## Ga3Ta2 [P4/m, no. 83]
PET-OMat-S (machine-learned potential) results
shear modulus (Hill average): 60.22 GPa
Young's modulus (Hill average): 157.4 GPa
elastic constant C11: 216.2 GPa
elastic constant C12: 96.96 GPa
elastic constant C13: 94.01 GPa
elastic constant C33: 220.2 GPa

## Au2Pd2Pt3Ni [Fmm2, no. 42]
MACE-MPA-0 (machine-learned potential) results
shear modulus (Hill average): 46.03 GPa
Young's modulus (Hill average): 126.9 GPa
highest zone-centre vibration of the computed cell: 191.6 cm⁻¹
energy of mixing from Pt2PdAu and Ni2PdAu in the Pmm2 structure: -7.881 meV/atom

## Cd2PbSeTe2 [Cm, no. 8]
PET-MAD-S 1.6 (machine-learned potential) results
shear modulus (Hill average): 11.82 GPa
Young's modulus (Hill average): 31.46 GPa
Poisson's ratio (Hill average): 0.331
longitudinal speed of sound in a polycrystal: 2.719 km/s
transverse speed of sound in a polycrystal: 1.368 km/s
elastic Debye temperature: 141.6 K

## SnGeSi6O16 [C2, no. 5]
SevenNet-0 (machine-learned potential) results
shear modulus (Hill average): 28.40 GPa
Young's modulus (Hill average): 51.44 GPa
highest zone-centre vibration of the computed cell: 1165 cm⁻¹
energy of mixing from GeSi3O8 and SnSi3O8 in the C2 structure: 0.530 meV/atom

## In5P2AsSb2 [R3m, no. 160]
MACE-MPA-0+D3(BJ) (machine-learned potential) results
shear modulus (Hill average): 18.17 GPa
Young's modulus (Hill average): 48.95 GPa
elastic constant C11: 85.00 GPa
elastic constant C12: 41.15 GPa
elastic constant C13: 35.15 GPa
elastic constant C33: 86.83 GPa

## GaAlIn2As3Sb [Pm, no. 6]
LDA results
shear modulus (Hill average): 30.81 GPa
Young's modulus (Hill average): 79.19 GPa
highest zone-centre vibration of the computed cell: 340.2 cm⁻¹
energy of mixing from In2Ga2As3Sb and In2Al2As3Sb in the Amm2 structure: 0.331 meV/atom
Poisson's ratio (Hill average): 0.285
Vickers hardness (empirical estimate): 4.652 GPa

## NiIrGeSi [Pmc21, no. 26]
PET-OMat-S (machine-learned potential) results
shear modulus (Hill average): 71.95 GPa
Young's modulus (Hill average): 189.0 GPa
Poisson's ratio (Hill average): 0.313
longitudinal speed of sound in a polycrystal: 5.045 km/s
transverse speed of sound in a polycrystal: 2.631 km/s
elastic Debye temperature: 363.2 K

## AlGaP2 [R3m, no. 160]
GFN1-xTB (tight binding) results
shear modulus (Hill average): 36.93 GPa
Young's modulus (Hill average): 93.88 GPa
elastic constant C11: 124.2 GPa
elastic constant C12: 45.17 GPa
elastic constant C13: 36.59 GPa
elastic constant C33: 130.5 GPa